When heavily antimony-doped 3C-SiC (F-43m, doping concentration 1.5×10²¹ cm⁻³, 3.12% C-site substitution) (periodic dopants in charge state q = 0, undoped lattice parameters from r2SCAN, w/o SOC) is calculated with r²SCAN (remark: not checked against measurements), the mean energy of the Sb p level in the valence band (above the valence band edge) is -0.36 eV, the bottom of the Sb p level in the valence band (above the valence band edge) is -0.80 eV, the top of the Sb p level in the valence band (above the valence band edge) is -0.03 eV, the filling of the Sb p level in the valence band is 100 % and the share on Sb of the Sb p level in the valence band is 30 %.
When 4H-SiC (P63mc) with a substitutional Sb concentration of 1.0×10²¹/cm³ (2.08% of C lattice sites) (neutral dopant in a periodic supercell, hexagonal site with 4 Si neighbors, undoped r2SCAN lattice parameters, 3m site symmetry, without SOC) is calculated with HSE06 on r2SCAN geometries (remark: not checked against measurements; another form is close in energy, and other methods may prefer it), the mean energy of the Sb p level in the valence band (above the valence band edge) is -0.28 eV, the bottom of the Sb p level in the valence band (above the valence band edge) is -0.37 eV, the top of the Sb p level in the valence band (above the valence band edge) is -0.16 eV, the filling of the Sb p level in the valence band is 100 % and the share on Sb of the Sb p level in the valence band is 29 %.
When 3C-SiC (F-43m) with Sb on 6.25% of the C sites (3.0×10²¹ cm⁻³) (periodic array of neutral dopants, at the undoped r2SCAN lattice, no spin-orbit coupling) is calculated with r²SCAN (remark: not checked against measurements), the mean energy of the Sb p level in the valence band (above the valence band edge) is -0.60 eV, the bottom of the Sb p level in the valence band (above the valence band edge) is -1.14 eV, the top of the Sb p level in the valence band (above the valence band edge) is -0.09 eV, the filling of the Sb p level in the valence band is 100 % and the share on Sb of the Sb p level in the valence band is 35 %.